Computed values

Q: What does HSE06 give for Ti on Hf's site next to Zr on Hf's site in monoclinic HfO2 (P21/c) (charge -1, spin 1/2, about C1 symmetry, nucleus: Hf with 7 O at 2.04 to 2.29 Å, 3.22 Å from the atom with the most spin) (remark: hardly checked against measurements for such a metal; the isotropic part lacks core polarization)?
A: The hafnium-177 hyperfine interaction tensor eigenvalue closest to zero is 3.44 MHz, the principal component of A(¹⁷⁷Hf) with the second-largest magnitude is 3.71 MHz and the principal component of A(¹⁷⁷Hf) with the largest absolute value is 4.12 MHz.